First-principles data

Al2 As2 Mg1 Te1 [Cmc21, No. 36] by DFT-r2SCAN -> crystal density 3.77 g/cm³, ΔE vs. competing phases 75 meV per atom, E_coh 3.51 eV per atom
TlAgMgCdSe4 [Pc], neutral Tl vacancy, Tl-rich by DFT-r2SCAN -> E_f 3.22 eV
La2 O7 Pb1 Zr1 [Imma, No. 74] by DFT-r2SCAN -> atomic volume 14.8 Å3/atom
PuO2(SO4) [C2/c] by r²SCAN+rVV10 -> crystal density 5.10 g/cm³, ΔE vs. competing phases -47 meV per atom, E_coh 5.10 eV per atom
I1 La3 O6 Th1 [Cmcm, No. 63] by DFT-r2SCAN -> compression modulus 58 GPa
Be1 Hf12 Ti35 [Amm2, No. 38] by DFT-r2SCAN -> crystal density 7.19 g/cm³, ΔE vs. competing phases 58 meV per atom, E_coh 5.05 eV per atom, D(EF) 0.88 per eV per atom
Ga1 H1 Ni2 Si3 [Aem2, No. 39], ISPIN = 1 by DFT-r2SCAN -> atomic volume 11.9 Å3/atom
Pt3 Rh1 Sb4(10-10) surface [P-3m1, No. 164] by DFT-r2SCAN -> vacuum work function 4.64 eV
Al1 Fe3 Sc1 Zr1 [P63mc, No. 186] by DFT-r2SCAN -> maximum on-site magnetic moment 2.41 Bohr magnetons, magnetization 0.00 T, spin polarization ratio at the Fermi energy (absolute value) 0.00 %, FM stabilisation energy against the most favourable competing order -43 meV per magnetic atom
In1 Te4 Th5 [Pmma, No. 51] by optB88-vdW -> crystal density 10.24 g/cm³, ΔE vs. competing phases 37 meV per atom, D(EF) 0.74 per eV per atom
Ge2 Pb1 Sn1 Y2(0 0 1) surface [Pmmn, No. 59], slab: large by the study of adsorption in HSE06+D4 (starting from r²SCAN's structures) -> HSE06-D4 Ead of O 1.16 eV
O12 Sb1 W2 Y3 [Pc, No. 7] by DFT-r2SCAN -> net spin moment 0.00 μB per atom
Pt1 Te2 Y2 [R-3m, No. 166] by DFT-r2SCAN -> crystal density 6.46 g/cm³, ΔE vs. competing phases 345 meV per atom, E_coh 4.90 eV per atom, D(EF) 0.05 per eV per atom
V1 Zn4 Zr1 [P63mc, No. 186], interstitial hydrogen atom (H_i) by DFT-r2SCAN -> binding energy of an extra hydrogen atom to the host lattice -0.18 eV, effective volume of one added hydrogen atom 2.7 Å3, net cell magnetic moment change ΔM for one added H atom -0.67 Bohr magnetons, decrease in total magnetic moment on adding one H atom 0.67 Bohr magnetons
CaHfN2 [Fd-3m] by DFT-HSE06 -> theoretical direct gap Eg^dir 1.25 eV, theoretical band gap in the presence of spin-orbit coupling 1.22 eV
brizziite (sodium metaantimonate) by DD-r²SCANH with spin-orbit coupling -> difference between the lowest direct and fundamental band gaps (E_dir − Eg) in DD-r2SCANH 0.15 eV
Ba2 In4 O3 Sc6 Y2 [I4mm, No. 107] by DFT-r2SCAN -> formation energy -1.45 eV per atom
Hf1 O6 Sr1 Te1 [P312, No. 149] by DFT-HSE06 -> theoretical direct gap Eg^dir 4.79 eV, theoretical band gap in the presence of spin-orbit coupling 4.66 eV
C1 I2 Sc2 [P-3c1, No. 165] by DFT-HSE06 -> theoretical energy gap 0.81 eV
Al1 As2 Cs2 Li1(0 1 0) surface [Ibam, No. 72] by HSE06, with the vacuum from r²SCAN+rVV10 -> ionization energy I from DFT-HSE06 1.62 eV, electron affinity χ calculated with HSE06 -0.51 eV
C1 I2 Pr2(0001) surface [P-3m1, No. 164] by r²SCAN+rVV10 -> specific surface energy 0.12 J m⁻²
C2 Mo2 O2 W1 [R-3m, No. 166] by DFT-r2SCAN -> G 65 GPa, Young's modulus 166 GPa
As1 In4 P3(1 2 4) surface [Amm2, No. 38] by r²SCAN+rVV10 -> specific surface energy 0.80 J m⁻²
Nb3Fe3Si2 [R-3m] by DFT-r2SCAN -> compression modulus 191 GPa